Computed values

1. Zr4Se3S5 (space group Cm): GFN1-xTB (tight binding) (remark: doubtful: it relaxed to a cell whose proportions differ from the given one's by over 8%) lowest optical phonon at the zone centre (negative if imaginary) 30.31 cm⁻¹
2. lithium platinate (Li2PtO3) (space group C2/m, #12), at 5 GPa: DFT-r2SCAN longest distance from O to its first shell of neighbours 2.132 Å, change in volume -3.888 %